Calculated properties

When a surface Mo atom (bonded to 10 Mo, and to C and Al of the adsorbate; 0.1 Å above the adsorbate-free surface's top heavy atom) beside reacted AlMe2Cl (split into C2H6Al (on Mo) and Cl (on Mo)) on uncovered (110) face of molybdenum (adsorbate coverage of 0.89 per nm²) is calculated with r2SCAN ΔSCF on r2SCAN+rVV10 geometries (remark: its lab check passed, but had no case like this; other products may be lower), the Mo 3d5/2 BE (vs. E_F, one-point calibration to experiment) is 227.77 eV, the ΔBE(Mo 3d5/2) vs. the substrate peak is -0.12 eV, the Mo 3d5/2 XPS shift due to initial-state effects, measured from the substrate's own peak is -0.01 eV and the ΔBE_final(Mo 3d5/2) vs. substrate peak is -0.11 eV.